vdW-DF predicts that BaSr₃V₂O₈ (Amm2) (remark: doubtful: it includes the strain energy of another functional's geometry) has an energy of mixing from Sr2VO4 and Ba2VO4 in the I4/mmm structure of 12.68 meV/atom.